DFT-r2SCAN predicts that HfOs (100) (Pm-3m, No. 221) has an E_vac − E_F of 3.34 eV.
DFT-PBE gives L12 trinickel aluminide (111) (spin-restricted) an E_vac − E_F of 4.82 eV.
DFT-r2SCAN gives the (001) surface of AcRhN (P42/mmc) an E_vac − E_F of 2.12 eV.
r2SCAN+rVV10 predicts that ThNiSi (110) (I4_1md, No. 109) (spin-restricted) has an E_vac − E_F of 3.61 eV.
DFT-r2SCAN gives LiLu2Ir (100) (Fm-3m, No. 225) an E_vac − E_F of 2.93 eV.
r2SCAN+rVV10 predicts that BaAl4 (100) (I4/mmm, No. 139) has an E_vac − E_F of 3.47 eV.
DFT-PBE gives NiAs-type titanium(II) sulfide (11-20) an E_vac − E_F of 3.75 eV.
DFT-r2SCAN gives CaPdH (041) (Cmcm, No. 63) an E_vac − E_F of 3.26 eV.
DFT-r2SCAN gives CaThGe3 (001) (Immm, No. 71) an E_vac − E_F of 2.08 eV.
DFT-r2SCAN predicts that CaPdH2 (110) (P4/mmm, No. 123) has an E_vac − E_F of 3.83 eV.
r2SCAN+rVV10 predicts that Mo4CdB4 (001) (P-4m2, No. 115) has an E_vac − E_F of 3.54 eV.
DFT-r2SCAN predicts that KAu3Sn3 (101) (Pmmn, No. 59) has an E_vac − E_F of 3.48 eV.
DFT-PBE gives the (110) surface of LaScAg2 (Fm-3m) an E_vac − E_F of 2.98 eV.
DFT-r2SCAN predicts that LaAu (010) (Cmcm, No. 63) has an E_vac − E_F of 2.72 eV.
DFT-PBE predicts that Ce2Os (001) (I4/mmm, No. 139) has an E_vac − E_F of 2.95 eV.
r2SCAN+rVV10 gives the (110) surface of Li2PdSb (F-43m) an E_vac − E_F of 4.18 eV.